Computed values

| formula | space group | system | method | remark | result | experimental value |
|---|---|---|---|---|---|---|
| Rh2CdIn | P4/mmm | - | PET-OMat-S (machine-learned potential) | - | elastic stiffness c44 81.38 GPa; Hill-averaged Poisson ratio 0.304; longitudinal sound velocity vl (polycrystalline) 4.582 km s⁻¹; speed of sound (shear waves, polycrystal) 2.429 km s⁻¹; Debye temperature from elastic constants 315.1 K | - |
| Rh₄W | No. 87 | - | PET-OMat-S (machine-learned potential) | without LO-TO splitting | top zone-centre optical mode 206 1/cm | - |
| CuTaGe | No. 194 | - | SOGGA | - | E_form -0.1 eV/atom | - |
| cubic AlP | - | - | r²SCAN | - | ⟨ε∞⟩ 7.324; n∞ (orientational average) 2.706; optical birefringence (extraordinary minus ordinary) 0.000 | electronic permittivity 7.54, refractive index 3 (zincblende, 300 K) |
| AlIn₃Sc₂N₆ | No. 65 | - | EV93 | - | calculated min. direct gap 1.354 eV | - |
| BaSr3Zn2 | P4mm | - | AM05 | - | DOS within ~0.2 eV of EF 0.852 states/eV per atom | - |
| CaBa₂Se₃ | No. 164 | - | r²SCAN | - | Debye temperature from elastic constants 240.3 K | - |
| Hf3ZrO8 | P1 | - | BEEF-vdW | - | E_form -3.6 eV/atom | - |
| Sr2SnO4 | Cmce | -1% biaxial strain in the (100) plane | mBEEF | - | mean atomic volume 15 Å^3/atom | - |
| LuLaPS | No. 160 | - | PET-OMAD-S (machine-learned potential) | - | bulk modulus B0 81 GPa | - |
| GaKGeSeS₃ | No. 1 | - | r²SCAN+D3(BJ)-ATM | - | orientationally averaged effective hole mass (harmonic average) 1.126 mₑ | - |
| Mn2CoZn | P4mm | at 10 GPa | r²SCAN | - | lowest zone-centre optic mode frequency (negative when imaginary) 200.0 1/cm | - |